First-principles data

crystal & case & theory & remark & result \\
\hline
diffusion of the interstitial H along the coincidence interface of tetragonal MoSi2(110) with Ta-terminated WC-type TaN(0001) & matched at 4:9 surface cells, rotated by 0.1°, TaN strained by 2.8% and 2.5% & r²SCAN & this method missed its lab check; an idealized interface & segregation energy referenced to the identical defect in bulk MoSi$_2$ (negative values favor segregation) -1.11 eV \\
α-cristobalite SiO2(101) with 4.9 single silanols per nm² & I atom (bonded to B; one of 3 alike) of intact adsorbed BI3, coverage 0.61 per nm² & r2SCAN+rVV10 & - & I–B bond length 2.22 angstrom; height above the topmost non-hydrogen atom of the adsorbate-free surface 1.7 angstrom \\
reaction Ir(MeCp)(cod)* → Ir(cod)* + (MeCp)* on Ir(111) precovered with 7.4 O per nm² & 1.61 nm² cell, cod: 1,5-cyclooctadiene & harmonic transition-state theory on optB88-vdW//rev-vdW-DF2 & the same calculation in rev-vdW-DF2 missed its lab check on clean surfaces' barriers; any barrier to entering the layer is left out; DFT didn't follow the whole path; may be too fast, as any rise to the separated fragments isn't counted & log10 of the reactive sticking coefficient at 300 °C, neglecting site blocking by the layer -3.4 \\
amorphous In-Ga mixed oxide with a molar In-to-Ga ratio of 1:5 & Ga atom (bonded to 5 O; 3.91 Å from the defect) at an O vacancy with one H 2.8 Å away (charge -1; as H on metal; the missing O was bonded to 3 Ga; the metals nearest to the vacant site are Ga at 1.5 Å, Ga at 1.7 Å, Ga at 2.2 Å, Ga at 3.2 Å and Ga at 3.3 Å) & r²SCAN & not checked against measurements; a learned potential made the glass; metals trap two of the electrons, and in HSE06 such forms are almost never as stable as charge +1; without the cell's charged background, about 0.2 eV higher per unit of positive charge; with the core hole its sign may differ & initial-state gallium 1s core-electron binding energy minus its mean value in the film without defects -0.28 eV; initial-state chemical shift of the Ga 1s XPS binding energy from the same atom's defect-free value 0.00 eV \\